Simulation summary

Q: What does HSE06 give for a Mo interstitial in ferroelectric lithium niobate (remark: a lower state may be missing; a further charge may be stable; the guest may have taken a host atom's site; this method missed its lab check)?
A: The maximum stable charge state is 6 e.

Task: estimate the HSE06-D3(BJ)//r2SCAN+rVV10 result for the etch step (*O)SiF3 + CH2F2(g) → *OCH2F + SiF4(g) (CH2F2 breaking the last Si-O back bond; once the site has reacted with 2 HF) on hydroxylated α-cristobalite SiO2(101) (4.9 OH/nm², single silanols) (computational cell spanning 1.63 nm² in the surface plane).
Answer: slab LUMO energy vs. vacuum after reaction, with any gas-phase product removed -1.31 eV

Task: estimate the scalar-relativistic r2SCAN result for an isolated neutral S–Ni atom pair (projectile: Ni, target: S at rest, energy: lab frame, scattering: classical, potential: repulsive part, state: lowest found) (remark: not checked against measurements).
Answer: Sn at 283 eV 368 eV Å², Sn at 849 eV 680 eV Å², Sn at 2831 eV 1190 eV Å² and Sn at 8492 eV 1680 eV Å²

Q: What does r2SCAN-D4//rev-vdW-DF2 give for the sublimation Al(tmeda)H3(s) → Al(tmeda)H3(g) (P21/c chain phase, primitive cell of 4 formula units) (remark: the same calculation in rev-vdW-DF2 missed its lab check on differences between like compounds)?
A: The ΔE_sub (static, no vibrations) is 114.6 kJ/mol, the enthalpy of sublimation at 298 K is 107.3 kJ/mol and the D4 vdW part of the vibrationless sublimation energy is 41.3 kJ/mol.

Q: What does one-shot HSE06 on r2SCAN+rVV10 orbitals and geometries give for a freestanding (010)-oriented Hf0.5Zr0.5O2 thin film 4 cation layers thick, cut from the ferroelectric orthorhombic Pca2_1 phase (polar axis [001], Hf planes alternating with Zr planes, O → 2 F substitution at a coverage of 2 per 27 Å² on each surface) (remark: not checked against measurements)?
A: The relative energy of the parent bulk polymorph, referenced to bulk monoclinic P21/c is 66.1 meV per cation.

Task: estimate the ωB97M-V//ωB97X-D3(BJ) result for gaseous Mo(MeCp)(NO) (name: (methylcyclopentadienyl)(nitrosyl)molybdenum).
Answer: contribution of molybdenum 5s atomic orbitals to the molecular orbital holding the excess electron in the relaxed anion 34 %, contribution of molybdenum 4d atomic orbitals to the molecular orbital holding the excess electron in the relaxed anion 29 %, contribution of oxygen 2p atomic orbitals to the molecular orbital holding the excess electron in the relaxed anion 11 %, contribution of carbon 2p atomic orbitals to the molecular orbital holding the excess electron in the relaxed anion 10 %, contribution of nitrogen 2p atomic orbitals to the molecular orbital holding the excess electron in the relaxed anion 8 % and excess-electron MO fraction outside the free atoms' occupied AO shells (optimized anion) 6 %

Task: estimate the r2SCAN-D4//ωB97X-D3(BJ) result for the gas-phase dissociative ionization e⁻ + SiFBr2 → SiBr2⁺ + F + 2 e⁻ (remark: not checked against measurements).
Answer: minimum energy thermochemically required for the reaction at 0 K 13.87 eV

Q: What does PBEsol (partly with r2SCAN force constants) + T-matrix and Boltzmann transport give for B substituting for P in cubic aluminum phosphide ([defect] = 1×10²⁰ cm⁻³, q = -2, ignoring scattering from mobile carriers) (remark: the same calculation in r2SCAN missed its lab check on dopants that give free carriers; the defect's scattering is probably a little low)?
A: The lattice thermal conductivity at 300 K with a boundary scattering length of 20 nm is 10.5 W/m-K, the lattice thermal conductivity at 300 K with a boundary scattering length of 100 nm is 23.3 W/m-K and the lattice thermal conductivity at 300 K with a boundary scattering length of 1000 nm is 45.2 W/m-K.

Q: What does scalar-relativistic LDA give for an isolated neutral Br–Pt atom pair (head-on impact, CM-frame energies, lowest electronic state obtained) (remark: not checked against measurements)?
A: The internuclear separation at closest approach for E = 300 eV is 0.932 angstrom, the internuclear separation at closest approach for E = 1000 eV is 0.692 angstrom and the internuclear separation at closest approach for E = 3000 eV is 0.510 angstrom.

Task: estimate the ωB97M-V//PBE0-D3(BJ) result for gaseous MoHCl4.
Answer: multiplicity (2S + 1) of the ground state 2

Q: What does r²SCAN give for a Si DB (three Si back bonds) with the DB atom replaced by N near the Al2O3/Si(001) interface (distance from interface 2 0.6 Å, within Si, underside (001) face adjoining Al2O3) (remark: one site in one model; not checked against measurements)?
A: The passivation reaction energy (negative if exothermic) exchanging atoms with N2 molecules and Si (Fermi level at mid-gap of Si) is -0.98 eV.

Task: estimate the r²SCAN result for interstitial O in amorphous In-Ga-O with an In/Ga atomic ratio of 1/1 (charge 0, as a peroxide ion, with O bonded to Ga at 1.89 Å, In at 2.21 Å, and O bonded to In at 2.15 Å, Ga at 2.27 Å, In at 2.37 Å) (remark: a learned potential made the glass).
Answer: oxygen–oxygen bond length 1.502 angstrom, highest harmonic frequency from a partial Hessian of the defect atoms only 834 cm-1 and ⟨q_Bader⟩ of those O atoms -0.71 e

Task: estimate the optB88-vdW//rev-vdW-DF2 result for SiH3 adsorbed on the Ru (10-15) facet (remark: the same calculation in rev-vdW-DF2 missed its lab check; some starts fell apart, so it may be short-lived).
Answer: formation energy relative to SiH4(g) and H2(g) -2.26 eV

Task: estimate the r2SCAN-D4//PBE0-D3(BJ) result for the gas-phase reaction MnCp2 + NH3 → MnCp(NH2) + CpH (remark: not checked against measurements; a ground state's spin is unsure).
Answer: reaction enthalpy at 298 K 72.7 kJ/mol

Task: estimate the TASK on r2SCAN geometries result for ZnO (P63mc) with Cd on 6.25% of the Zn sites (2.6×10²¹ cm⁻³) (periodic array of neutral dopants, at the undoped r2SCAN lattice, no spin-orbit coupling) (remark: not checked against measurements).
Answer: doping-induced valence band edge shift (aligned at the host cores) 0.057 eV, VBM spectral weight 94 %, VBM weight on Cd 2.2 %, dopant-induced CB edge shift (host-core reference) -0.086 eV, unfolded weight at the conduction band edge Ec 99 % and Cd contribution to the conduction band minimum 7.5 %

Task: estimate the optB88-vdW//rev-vdW-DF2 result for C6H6 adsorbed on the Mo (321) facet (remark: the same calculation in rev-vdW-DF2 missed its lab check on binding energies).
Answer: harmonic-oscillator adsorption free energy at 10 Pa, 200 °C -1.08 eV, harmonic-oscillator adsorption free energy at 10 Pa, 300 °C -0.82 eV and harmonic-oscillator adsorption free energy at 10 Pa, 400 °C -0.57 eV

Task: estimate the CCSD(T)//ωB97X-D3(BJ) result for the ionizing electron–Si(CF3)2 collision yielding a rearranged Si(CF3) cation, neutral CF3 and 2 free electrons in the gas phase (remark: not checked against measurements).
Answer: minimum energy thermochemically required for the reaction at 0 K 9.55 eV

Task: estimate the a collision-limit estimate on ωB97M(2)//PBE0-D3(BJ) result for the gas-phase reaction FeCpH(CO)2 → FeCpH(CO) + CO (remark: not checked against measurements; far from the other functionals).
Answer: upper-limit estimate of log10(k∞ / s⁻¹) at T = 200 °C -16.1, upper-limit estimate of log10(k∞ / s⁻¹) at T = 300 °C -9.9 and upper-limit estimate of log10(k∞ / s⁻¹) at T = 400 °C -5.5

Task: estimate the rev-vdW-DF2 result for Mo/N-terminated β-Mo2N(001) with adsorbed NH3 (remark: this method missed its lab check; the program warned about an electronic state).
Answer: chemisorption or physisorption energy (negative if bound) -1.28 eV

Task: estimate the HSE06 result for Ni substituting for Al in GaAl7N8 (#8) (ordered compound, not a random alloy, Wyckoff site 2a, 4 × N at d_avg = 1.90 Å).
Answer: closest nickel–nitrogen distance, charge state -2 2.01 angstrom and off-centre displacement of the Ni atom at charge -2 0.28 angstrom

Task: estimate the HSE06 result for Gd,Ga-codoped polar orthorhombic (Pca2_1) ZrO2 with Gd on 3.12% and Ga on 3.12% of the cation sites and compensating vacancies on 1.56% of the O sites (zero stress, one Zr30GdGaO63 special quasirandom structure (SQS)).
Answer: εr^S (static, mean) 26.0, static dielectric constant along the long a axis at fixed strain 21.2, constant-strain static dielectric constant, b-axis component 26.9 and static relative permittivity εr along the polar c-axis at constant strain 29.9

Task: estimate the GGA-PBEsol result for an adsorbed Co monomer on Si(100)-(2×1) with one H at each end of every surface dimer (surface reaction allowed) (remark: the same calculation in r2SCAN+rVV10 missed its lab check; it reacts with the surface, and a lower structure may well be missing).
Answer: single-atom adsorption strength relative to the gas-phase atom (higher = more strongly bound) 4.93 eV

Task: estimate the GGA-PBEsol result for aluminum (Al) (#225) (one-dimensional strain normal to (110), laterally clamped) (remark: past the first instability in r2SCAN).
Answer: true stress at 36% tensile strain 11.4 GPa, true stress at 39% tensile strain 11.4 GPa, true stress at 42% tensile strain 11.5 GPa, true stress at 45% tensile strain 11.6 GPa, true stress at 48% tensile strain 11.7 GPa and true stress at 51% tensile strain 11.8 GPa

Task: estimate the r²SCAN result for the 12 O atoms (those within 4 Å of the defect) at an O vacancy (charge 0; the missing O was bonded to 3 In; nearest metals In at 1.8 Å, In at 1.8 Å, In at 2.5 Å, In at 3.4 Å and In at 3.7 Å) in In2O3 in the amorphous state (remark: not checked against measurements; a learned potential made the glass).
Answer: average initial-state O 1s core-level binding energy shift relative to the same atoms in the defect-free structure 0.05 eV

Q: What does r2SCAN with a full core hole give for an O atom (neighbours Zn at 1.84 Å (which has 4 O), In at 2.04 Å (5 O), In at 2.05 Å (5 O)) in reduced-density amorphous InGaZnO4 (ρ = 4.75 g cm⁻³) (defect-free, melt-quenched sample 1, broadened by 1 eV, energy scale aligned to the experimental peak of ZnO) (remark: not checked against measurements; a learned potential made the glass)?
A: The O K-edge XAS peak cross-section (1st of 5 peaks) is 0.85 Mb, the O K-edge XAS intensity at the top of peak 2 of 5 (as a cross section) is 0.73 Mb, the O K-edge XAS peak height (absolute cross section, 3rd of 5 peaks) is 0.61 Mb, the O K-edge NEXAFS peak height (absolute cross section, 4th of 5 peaks) is 0.63 Mb and the O K-edge NEXAFS peak height (absolute cross section, 5th of 5 peaks) is 0.47 Mb.

Q: What does r2SCAN+rVV10 give for the reaction Hf-O + H2 → Hf-H + H-O of one molecule with one Hf-O bond in HfSiO4 in the amorphous state (mean from a sample of 3 typical bonds) (remark: barely checked against measurements; a learned potential made the glass; probably about 0.2 eV too low, to judge by coupled cluster on molecules; the search is unsure in glasses with a metal; at some sites the attacked bond doesn't fully break)?
A: The reaction barrier measured from the free molecule and the empty glass is 1.86 eV.

Q: What does HSE06 give for a regular Ga atom (as a self-trapping site) near the interface of amorphous SiO2 on amorphous InGaZnO4 (model 2) (4.2 Å into the amorphous InGaZnO4 from interface 1, at a site bonded to 4 O, Fermi level at the VBM of amorphous InGaZnO4) (remark: one site in one model; not checked against measurements)?
A: The formation energy from the neutral site as built, charge 0 is 0.00 eV.

Q: What does r²SCAN give for an excess Mg atom dissolved in OSG (SiCOH) with 1 methyl : 3 Si (EF halfway between the valence and conduction band edges) (remark: not checked against measurements; the glass is a bond-switching model)?
A: The energetically favored charge state is 2 e.

Task: estimate the GGA-PBEsol result for substitutional Mg on Si sites at the (112)[1-10] symmetric tilt grain boundary of C11b-MoSi2 (1 solute atom per 0.82 nm²) (remark: not checked against measurements).
Answer: solute-induced change in the work of separation per solute atom in the Rice-Wang model, lowest-energy site on either fracture surface (negative = embrittling) -0.42 eV

Task: estimate the r2SCAN ΔSCF on r2SCAN+rVV10 geometries result for an S atom (in a molecule with no bond to the surface; bonded to H and C) of intact adsorbed PhSH on amorphous Al2O3 with 7.2 OH per nm² (coverage 0.90 per nm²) (remark: not checked against measurements; one small patch, and a learned potential made the glass; the surface is metastable, as it has a lower form).
Answer: core-level S 2p3/2 binding-energy shift (relative to S bonded to H and C in gaseous PhSH) 0.11 eV, initial-state part of the S 2p3/2 shift (relative to S bonded to H and C in gaseous PhSH) 1.05 eV and final-state (screening) part of the S 2p3/2 shift (relative to S bonded to H and C in gaseous PhSH) -0.94 eV

Task: estimate the HSE06 result for N substituting for O in monoclinic gallium oxide (ground-state structure at each charge state q) (remark: not checked against measurements).
Answer: relaxation volume (charge state +1, electron reservoir at the VBM) 3.5 Å³, relaxation volume (charge state +1, electron reservoir at the CBM) 10.9 Å³, slope of defect formation energy vs. (001) biaxial tensile strain, charge state +1, Fermi level at VBM -198 meV/% and dE_f/dε (uniaxial stress ∥ [100], tensile ε > 0, q = +1, EF = E_VBM) -106 meV/%

Task: estimate the r²SCAN result for an In atom (bonded to 5 O; 3.98 Å from the defect) at interstitial H (charge -1; as H on metal; nearest metals In at 1.9 Å, In at 1.9 Å, Zn at 2.8 Å, Zn at 2.9 Å and In at 3.1 Å) in a-InZnO (In:Zn = 5:1) (remark: such values missed their lab check, which had only other elements; a learned potential made the glass; usually not the lowest form at this charge; includes a lasting rearrangement of the glass).
Answer: QCC C_Q for In-115 188 MHz and electric field gradient asymmetry parameter 0.33